Computed values

DFT (r2SCAN) run on ScNb5 in Cmmm finished: reflectance (450 nm) = 50 %, reflectance (550 nm) = 55 %, reflectance (633 nm) = 65 %, reflectance (650 nm) = 67 %
r2SCAN+rVV10 run on Y8CTe3Se3 in #166 finished: reflectance (450 nm) = 24 %, reflectance (550 nm) = 35 %, reflectance (633 nm) = 44 %, reflectance (650 nm) = 46 %
DFT (r2SCAN) run on CoNiGa2 in #63 finished: reflectance (450 nm) = 44 %, reflectance (550 nm) = 42 %, reflectance (633 nm) = 42 %, reflectance (650 nm) = 44 %
DFT (r2SCAN) run on Nb3V8In in #156 finished: reflectance (450 nm) = 58 %, reflectance (550 nm) = 59 %, reflectance (633 nm) = 60 %, reflectance (650 nm) = 60 %
DFT (r2SCAN) run on Ba5Al5Bi in #187 finished: reflectance (450 nm) = 49 %, reflectance (550 nm) = 46 %, reflectance (633 nm) = 49 %, reflectance (650 nm) = 49 %
DFT (r2SCAN) run on La3Ag9Zn2 in #71 finished: reflectance (450 nm) = 58 %, reflectance (550 nm) = 65 %, reflectance (633 nm) = 66 %, reflectance (650 nm) = 67 %
DFT (r2SCAN) run on Fe3GaAl in #166 finished: reflectance (450 nm) = 55 %, reflectance (550 nm) = 59 %, reflectance (633 nm) = 61 %, reflectance (650 nm) = 60 %
DFT (r2SCAN) run on SnGeP2 in #46 finished: reflectance (450 nm) = 61 %, reflectance (550 nm) = 51 %, reflectance (633 nm) = 50 %, reflectance (650 nm) = 50 %